Simulation summary

At the r2SCAN+rVV10 level, orthorhombic Al1 Ba2 Sb1 Se5 [No. 36] shows a 1D u_rms(Ba) at 0 K of 0.041 Å, a 1D u_rms(Al) at 0 K of 0.053 Å, a 1D u_rms(Sb) at 0 K of 0.044 Å and a 1D u_rms(Se) at 0 K of 0.046 Å. At the r2SCAN+rVV10 level, Pb(001) in contact with Pb-terminated PbTiO3(100) shows an interfacial distance of 3.24 Å.